First-principles data

Formula	Symmetry	Case	Theory	Remark	Result
ZrAg₄	Pnma, no. 62	-	r2SCAN	-	product of resistivity and electron mean free path along the least favourable axis 24.2 ×10⁻¹⁶ Ω m²
LaPd₄Al₆	P-6m2, no. 187	-	r2SCAN	-	electron occupation of the 3p subshell per aluminum atom 2.1; occupied Al 3p band center relative to the Fermi level -3.53 eV
Ag₂NiO₂	C2/m, no. 12	-	r2SCAN	-	interband contribution to ε_2 at 0.5 eV 27; interband contribution to ε_2 at 0.75 eV 21; interband contribution to ε_2 at 1 eV 16; interband contribution to ε_2 at 1.25 eV 10; interband contribution to ε_2 at 1.5 eV 8.6; interband contribution to ε_2 at 2 eV 8.5
YBiTe	P4/nmm	-	r2SCAN+rVV10	-	ΔE_f -1.20 eV atom⁻¹
Sr₂RhCuZn₆	Fm-3m, no. 225	-	r2SCAN	-	avg. Bader vol. (Sr) 20.6 Å³; avg. Bader vol. (Rh) 23.1 Å³; avg. Bader vol. (Cu) 16.5 Å³; avg. Bader vol. (Zn) 21.8 Å³
SnBiSb₂	P4/mmm, no. 123	-	r2SCAN+rVV10	-	total DOS at the Fermi energy calculated with SOC 0.57 per eV per atom
NiCu₅Zn₆	Cmmm, no. 65	-	r2SCAN	-	cell volume per atom 12.3 Å³ per atom
Hf₂TiZnN	P4/mmm, no. 123	-	r2SCAN	-	electron occupation of the 2p subshell per nitrogen atom 4.1; occupied N 2p band center relative to the Fermi level -5.69 eV
C₁₂H₂₄CdN₁₀O₁₀	P-1, no. 2	-	r2SCAN+rVV10	-	electron effective mass for density of states calculations 11 m_0; effective DOS N_c (T = 300 K) 9.2e+20 per cm³; energy distance from the lowest conduction band to the next 0.26 eV; effective mass (holes) 17 m_0; valence-band density-of-states effective mass 11 m_0; effective density of states in the valence band at 300 K 9e+20 per cm³
HgAlICl₄	C2/m, no. 12	-	r2SCAN+rVV10	-	magnitude of C_Q(I) 1092 MHz; highest ν_NQR(I) 299 MHz
Hf₂Mn	Fd-3m, no. 227	-	r2SCAN	-	cell volume per atom 19.1 Å³ per atom
CsTiBr₃	C2/m, no. 12	-	r2SCAN+U+rVV10	-	E(VB) − E(VB−1) in the spin channel of the valence-band maximum 0.01 eV
Pd₃Ag₄	C2/m, no. 12	-	r2SCAN	-	average partial charge on palladium by Bader partitioning -0.13 e; average partial charge on silver by Bader partitioning 0.10 e
Ba₅CrN₅	C2/m, no. 12	-	r2SCAN+rVV10	-	electron occupation of the 5p subshell per barium atom 5.9; centre of gravity of the occupied Ba 5p states with respect to the top of the valence band -13.22 eV; electron occupation of the 3d subshell per chromium atom 4.2; centre of gravity of the occupied Cr 3d states with respect to the top of the valence band -4.16 eV; electron occupation of the 2p subshell per nitrogen atom 4.4; centre of gravity of the occupied N 2p states with respect to the top of the valence band -2.59 eV
Ta₂ZnGa₂Al₃	P-4m2, no. 115	-	r2SCAN	-	density of states at the Fermi energy 0.23 per eV per atom
BaLaN4	C2	-	r2SCAN	-	density of states at the Fermi energy 0.53 per eV per atom
La4Cu	I4/m	-	r2SCAN	-	density of states at the Fermi energy 1.00 per eV per atom
CaBi₃O(PO₄)₃	P2₁/m, no. 11	-	r2SCAN	-	cell volume per atom 14.5 Å³ per atom
UOs2	P63/mmc	189Os Mössbauer spectrum	r2SCAN	-	average isomer shift relative to a ¹⁸⁹Ir source -1.42 mm/s
Li2Cr3NbO8	P63mc	-	HSE06	-	calculated bandgap energy 3.50 eV
Ca₄InN	Cmcm, no. 63	-	r2SCAN+rVV10	-	normalized volume derivative of the magnetic moment, (V/M)(dM/dV) 0.48; bulk modulus −V(∂P/∂V) 37.2 GPa
YScZn	Pnma	-	r2SCAN	-	average partial charge on yttrium by Bader partitioning 1.32 e; average partial charge on scandium by Bader partitioning 1.10 e; average partial charge on zinc by Bader partitioning -2.42 e
AgTeCl	C2/m, no. 12	-	r2SCAN+rVV10	-	product of resistivity and electron mean free path along the least favourable axis 140 ×10⁻¹⁶ Ω m²
Tl₂CuPdF₆	I4/mmm, no. 139	-	r2SCAN+U	-	ΔE_f -1.80 eV atom⁻¹
Mg₃Au₂In	P4/mmm, no. 123	-	r2SCAN	-	volume-normalised absorption cross-section of a small spherical particle in water over 400–700 nm 8.9 μm²/μm³; volume-normalised absorption cross-section of a small spherical particle in water over 700–1350 nm 1.2 μm²/μm³
Sr₂MgGa₃Ge₄	P-4m2, no. 115	-	r2SCAN	-	CIELAB lightness L* 77; CIELAB a* -2; color parameter b* -5; C* (CIELAB color) 6
MnTiO₄	I-4m2, no. 119	-	r2SCAN+U	-	calculated bandgap energy 0.69 eV
K3Sm2SbTe6	C2/m	-	HSE06	4f levels left out	calculated bandgap energy 2.38 eV
rhombohedral AgBiSe₂	-	-	r2SCAN	-	electron effective mass for density of states calculations 0.22 m_0; effective DOS N_c (T = 300 K) 2.6e+18 per cm³; energy distance from the lowest conduction band to the next 1.64 eV; effective mass (holes) 0.28 m_0; valence-band density-of-states effective mass 1.5 m_0; effective density of states in the valence band at 300 K 4.6e+19 per cm³
LaYPt₄	F-43m, no. 216	-	r2SCAN	-	V_zz(La) 0.00 ×10²¹ V/m²; V_zz(Y) 0.00 ×10²¹ V/m²
Ca5Cu2Rh2O12	P1	-	HSE06	-	calculated direct band gap 1.29 eV
CaIn₂N₂	R-3m, no. 166	-	r2SCAN	-	avg. Bader vol. (Ca) 11.6 Å³; avg. Bader vol. (In) 18.5 Å³; avg. Bader vol. (N) 15.1 Å³